First-principles data

r²SCAN predicts that a Ga atom (bonded to 4 O; 2.64 Å from the defect) at interstitial H (charge +1; as a hydroxyl; nearest metals Zn at 2.4 Å, Ga at 2.5 Å, Ga at 2.6 Å, In at 2.8 Å and In at 3.0 Å) in amorphous InGaZnO4 of low density (4.75 g/cm³) (remark: not checked against measurements; a learned potential made the glass; includes a lasting rearrangement of the glass; without the cell's charged background, about 0.2 eV higher per unit of positive charge; with the core hole its sign may differ) has an initial-state Ga 1s binding-energy shift (relative to its element's mean in the defect-free film) of 0.27 eV and an initial-state Ga 1s binding-energy shift (relative to the same atom without the defect) of 0.16 eV.